Compound	Symmetry	Theory	B$_0$ [GPa]
In$_2$GaAlSb$_4$	Pmm2, orthorhombic	DFT (LDA)	51
Nb$_4$ZnAg$_2$Al$_6$Si$_3$	Pmm2, orthorhombic	PET-OMat-S (machine-learned potential)	128